Crystal & Case & Method & Remark & Quadrupole coupling C_Q of ¹⁷O [MHz] & Field-gradient asymmetry η \\
\hline
amorphous In-Ga-Zn-O (In:Ga:Zn = 1:2:1) & O atom (bonded to 2 Ga and 1 Zn; 2.90 Å from the defect) at an O vacancy (charge 0; the missing O was bonded to 1 In, 1 Ga and 1 Zn; nearest metals Ga at 1.6 Å, Zn at 1.8 Å, In at 2.5 Å, Zn at 3.2 Å and Ga at 3.3 Å) & r2SCAN meta-GGA & such values missed their lab check; a learned potential made the glass; the sign means little, as η is near 1 & -4.84 & 0.90 \\